First-principles data

YbReSi₂O₇ in C2, monoclinic by r²SCAN => formation energy -2.65 eV per atom
CaLaMg₄ in Imm2, orthorhombic by r²SCAN => formation energy -0.04 eV per atom
TmNiGe₃ in Cmmm, orthorhombic by r²SCAN => formation energy -0.58 eV per atom
Ti₅NbPd₄ in P4/mmm, tetragonal by r²SCAN => formation energy -0.41 eV per atom
SrScInBr₆ in P-31c, trigonal by r2SCAN+rVV10 => formation energy -1.79 eV per atom
La3Ni3Si2 in Pnma by r²SCAN => formation energy -0.66 eV per atom
IrF₄ in P2₁2₁2₁, orthorhombic by r²SCAN => formation energy -1.56 eV per atom
La₃Pt₄Cu₂ in C2/m, monoclinic by r²SCAN => formation energy -0.93 eV per atom
VHCl₄ in C2/c, monoclinic by r2SCAN+U+rVV10 => formation energy -1.14 eV per atom
Rb₂In₂Sb₂O in C2/m, monoclinic by r2SCAN+rVV10 => formation energy -0.85 eV per atom
Cr₄Fe in C2/m, monoclinic by r²SCAN => formation energy 0.16 eV per atom
Cs₃NaNp₂S₆ in C2/m, monoclinic by r2SCAN+rVV10 => formation energy -1.75 eV per atom
LaAgIn₃ in C2/m, monoclinic by r²SCAN => formation energy -0.39 eV per atom
AuSn₄Te₅ in I4/mmm, tetragonal by r2SCAN+rVV10 => formation energy -0.18 eV per atom
Ca2NdBiO6 in R3 by r²SCAN => formation energy -2.59 eV per atom
CuGaAlO₄ in P4₁22, tetragonal by r2SCAN+U => formation energy -2.21 eV per atom
AgIn₅Te₄Se₄ in P-42m, tetragonal by r2SCAN+rVV10 => formation energy -0.51 eV per atom
ZrBr₂ in R3m, rhombohedral by r2SCAN+rVV10 => formation energy -1.51 eV per atom [measured: ZrBr2 (phase not stated): formation enthalpy = -404.6 kJ/mol, or -1.398 eV/atom]
Sc3CuAu2Zn3 in P-62m by r²SCAN => formation energy -0.58 eV per atom
Na₂WMoO₆ in P2₁/c, monoclinic by r2SCAN+U => formation energy -2.19 eV per atom
C26H28CoN6O8 in P-1 by r2SCAN+rVV10 => formation energy -0.30 eV per atom
Fe2Co5 in P-1 by r²SCAN => formation energy -0.08 eV per atom
Ce₄Ge₅Si₂ in P2/m, monoclinic by r²SCAN => formation energy -0.75 eV per atom
Ba₄SbAsI₂ in P2/m, monoclinic by r2SCAN+rVV10 => formation energy -1.71 eV per atom